Formula & Space group & Case & Theory & Remark & Result \\
\hline
HfZrO4 & Pc & W on Hf's site next to a vacancy of O, polar orthorhombic phase, Hf and Zr in alternate (001) planes, charge 0, spin 1, on the O site with 2 Hf and 2 Zr at a mean 2.19 Å, about C1 symmetry, nucleus: Zr with 7 O at 2.04 to 2.29 Å, 3.46 Å from the atom with the most spin & r²SCAN on HSE06 geometries & not checked against measurements & quadrupole coupling eQVzz/h of ⁹¹Zr -20.4 MHz \\
transition state for conversion of WCl$_{2}$F$_{3}$ and HF into WClF$_{4}$ and HCl by homogeneous vapor-phase protonolysis & - & reaction path with 2S+1 = 2 & ωB97X-D3(BJ) & - & magnitude of the imaginary frequency 649 cm-1; total Hirshfeld charge on the first reactant's atoms 0.03 e; net spin population on the first reactant's atoms 0.97 \\
AlH(CH3) adsorbed on Al-terminated Ni2Al3(10-11) & - & - & RPBE//rev-vdW-DF2 & the same calculation in rev-vdW-DF2 missed its lab check & formation energy (against Al(s) and CH4(g)) -0.12 eV \\
O$_{4}$SnZn$_{2}$ & P4$_{1}$22 & Ti atom occupying a Zn lattice site, substitutional site 4a, coordination number 6 with O ligands, mean bond length at the site 2.13 Å & r2SCAN meta-GGA & - & Bader charge of the Ti atom (defect charge +2) 2.34 e \\
B-O$_{5}$Ta$_{2}$ & - & Bi atom occupying a Ta lattice site & HSE06 hybrid DFT & this charge state isn't settled & distance from the Bi atom to its nearest neighbour, O (charge +2) 1.97 Å; displacement of the Bi atom from the lattice site (charge +2) 0.27 Å \\
the aqueous cleavage of the Ge-O bond of GeH(SiH3)2-OH (a cluster model of SiGe) by water & - & 3 further explicit waters, in pure water, associative path & ωB97M-V/SMD//B3LYP-D4 & this method missed its lab check & electronic energy of the reactant complex relative to the separated reactants -31.5 kJ/mol; electronic energy of the first transition state relative to the separated reactants (Ge-O forms and 2 H transfers) 61.2 kJ/mol; electronic energy of the intermediate relative to the separated reactants (adduct) 60.8 kJ/mol; electronic energy of the second transition state relative to the separated reactants (Ge-O breaks and 2 H transfers) 61.4 kJ/mol; electronic energy of the product complex relative to the separated reactants -30.2 kJ/mol \\
uncovered (110) face of molybdenum & - & band of the C-H stretch of CH bonded to two C and O (one mode per cell) at the reacting site after the step AlMe2(OiPr) → AlMe(OiPr)* + Me*, simulation cell of 1.1 nm² & r²SCAN+rVV10 & such values missed their lab check in r2SCAN+rVV10; the product may have lower forms & harmonic wavenumber 2768 cm-1; anharmonic wavenumber (Morse estimate) 2605 cm-1; harmonic wavenumber with D in place of H 2035 cm-1 \\
bare, unpassivated (111) Cu$_{2}$O & - & C atom (in C8H21N2Si; bonded to N and 3 C; one of 2 alike) of reacted SiH2(NHtBu)2 (split into C8H21N2Si (on Cu and O) and OH (with O from the slab, with no bond to the surface)), surface coverage 0.81 nm⁻² & PBEsol ΔSCF on r²SCAN+rVV10 geometries & not checked against measurements; another termination may be more stable; the surface is metastable, as it has a lower form; includes a rearrangement of the slab; other products may be lower & core-level C 1s binding-energy shift (relative to C bonded to N and 3 C in gaseous SiH2(NHtBu)2) 0.10 eV \\
anatase TiO$_{2}$ (I41/amd) doped with H on 1.56% of the O sites (9.1×10²⁰ cm⁻³) & - & periodic charge-neutral doping, pristine r2SCAN lattice constants, SOC not included & r2SCAN meta-GGA & the same calculation in HSE06 missed its lab check & optical effective mass (undoped host with as many electrons in rigid bands) 0.878 m_e; unscreened plasma energy (undoped host with as many electrons in rigid bands) 1.20 eV \\
amorphous InGaZnO_x (In/Ga/Zn molar ratio 3/1/1) & - & O atom (bonded to 3 In; 2.66 Å from the defect) at interstitial H (charge -1; as H on metal; nearest metals In at 1.9 Å, In at 2.2 Å, Ga at 2.8 Å, Zn at 2.9 Å and In at 2.9 Å) & HSE06 on r²SCAN geometries & such values missed their lab check; a learned potential made the glass; usually not the lowest form at this charge & quadrupole coupling C_Q of ¹⁷O 4.97 MHz \\
gaseous Ni(Me-amd)(HCOO) & - & Me-amd: N,N'-dimethylacetamidinate & ωB97M-V//ωB97X-D3(BJ) & spin-contaminated & energy of the triplet relative to the singlet 4.3 kJ/mol \\
Cl-covered Si(100)-p(2×1) with all dimers doubly occupied (one Cl per dimer Si) & - & C atom (in CH4Al; bonded to 3 H and Al) of reacted AlHMe2 (split into CH4AlCl (with Cl from the slab, on Cl) and CH3 (on Si)), surface coverage 0.85 nm⁻² & HSE06 ΔSCF on r²SCAN+rVV10 geometries & its lab check passed, but had no case like this; other products may be lower & core-level C 1s binding energy (from the vacuum level of the adsorbate-free surface, calibrated to one measured line) 288.46 eV \\
phosphorus substituting for silicon with added hydrogen close to the interface of SiO$_{2}$ with the (0001) and (000-1) faces of 4H-SiC & - & 3.2 Å into the 4H-SiC from its (0001) silicon-face interface with SiO$_{2}$ (interface 1) & HSE06 hybrid DFT & one site in one model; the passivant doesn't stay bonded at the defect & net spin moment (charge state +2) 0.00 μB \\
polar orthorhombic (Pca21) ZrO2 with Sr on 3.12% of the cation sites and Mo on 3.12% of the cation sites & - & stress-free, one quasi-random Zr30SrMoO64 cell, lowest unconstrained path found for polarization reversal in 32 formula units & DFT-LDA & not checked against measurements & switching barrier 16.0 meV per formula unit \\
gaseous BiI2 & - & name: bismuth diiodide & binary-encounter-Bethe (BEB) theory on Hartree-Fock orbitals with an ωB97M-V threshold & this method missed its lab check & peak total electron-impact ionization cross section 15.6 Å² \\
dissociation of SiHCl$_{3}$* into SiHCl$_{2}$* and Cl* on the Si-terminated Mo$_{3}$Si(110) surface precovered with 8.9 Si atoms/nm² & - & A = 1.35 nm² & r²SCAN+rVV10//rev-vdW-DF2 & the same calculation in rev-vdW-DF2 missed its lab check on clean surfaces' barriers; it binds differently on the clean surface; the clean surface's value is doubtful & energy of the transition state less that on the clean surface, both relative to the gas 0.81 eV \\
zinc-blende InP & - & P-on-In antisite defect, charge +1, spin 1/2, about C3v symmetry, nucleus: In with 4 P at 2.54 to 2.65 Å, 4.8 Å from the atom with the most spin, mean of 6 alike & HSE06 hybrid DFT & its structure isn't quite that of the measured centre; the isotropic part lacks core polarization & isotropic ¹¹⁵In hyperfine coupling a -13.4 MHz; axial ¹¹⁵In hyperfine coupling b (A∥ = a + 2b) -0.88 MHz \\
amorphous In2O3 & - & O atom (bonded to 3 In; to 4 In without the defect; 2.60 Å from the defect) at two interstitial H from a split H2 (charge 0; as one H on metal and a hydroxyl; the metals nearest to either H are In at 1.7 Å, In at 2.7 Å, In at 2.8 Å, In at 2.9 Å and In at 3.2 Å) & HSE06 on r²SCAN geometries & such values missed their lab check; a learned potential made the glass; includes a lasting rearrangement of the glass & quadrupole coupling C_Q of ¹⁷O -3.31 MHz \\
the aqueous cleavage of the Si-O bond of Si(OSiH3)2(O⁻)-OSiH3 (a cluster model of SiO2 in an alkali) by acid hydrolysis with H3O⁺ & - & 3 further explicit waters, etchant at 1 mol/L, associative path & ωB97M-V/C-PCM//B3LYP-D4 & this method missed its lab check; the change with temperature is unreliable & log10 of the Eyring rate per bond in s⁻¹ (80 °C, 1 mol/L of etchant) 2.1; log10 of the Eyring rate per bond in s⁻¹ (160 °C, 1 mol/L of etchant) 3.7 \\
WSe$_{2}$ (monolayer) & - & one impact of a neutral 35 eV Ar atom, at normal incidence, lateral offsets 0.51 Å from Se at the top and 1.48 Å from W 1.7 Å down from the top, surface at 0 K, at F$_{max}$ on the projectile & r²SCAN+rVV10 on r²SCAN geometries & not checked against measurements; one trajectory, not a mean & potential energy (relative to the slab at rest and the projectile far away) 21.25 eV \\
clean (010) surface of β-Ga$_{2}$O$_{3}$ & - & surface Ga atom (bonded to 3 O, and to O of the adsorbate; 0.2 Å below the adsorbate-free surface's top heavy atom; one of 2 alike) beside intact adsorbed Mo(CO)6, surface coverage 0.73 nm⁻² & HSE06 ΔSCF on r²SCAN+rVV10 geometries & its lab check passed, but had no case like this; the surface is metastable, as it has a lower form; its calibration, in a metal, may not carry over & core-level Ga 2p3/2 binding energy (from the vacuum level of the adsorbate-free surface, calibrated to one measured line) 1123.16 eV \\
CH2CN adsorbed on Si-terminated NiSi2(111) precovered with 15.6 Si per nm² & - & 1.15 nm² cell & rev-vdW-DF2 & the surface itself rearranges; the layer rearranges into a lower form than its reference & shortest bond from adsorbate C to surface Si 1.94 Å; C-H bond length within the adsorbate 1.10 Å; C-C bond length within the adsorbate 1.45 Å; C-N bond length within the adsorbate 1.16 Å \\
Mo$_{5}$Si$_{3}$ & I4/mcm & W$_{5}$Si$_{3}$-type, uniaxial tension along [001], other stress components relaxed & RPBE & - & true tensile stress (at 1% tensile strain) 3.06 GPa; true tensile stress (at 2.5% tensile strain) 7.15 GPa; true tensile stress (at 5% tensile strain) 12.7 GPa; true tensile stress (at 7.5% tensile strain) 16.8 GPa \\
P vacancy near the interface of HfO$_{2}$ on InP(001) with In surface termination & - & 2.0 Å into the InP from interface 2, the lower cation-terminated (001) face of InP against HfO2, at a site bonded to 4 In, Fermi level at the VBM of InP, against black P & HISS & one site in one model; includes a wider rearrangement of the stack; not converged with the cell's size; not checked against measurements & formation energy (charge -4) 10.96 eV \\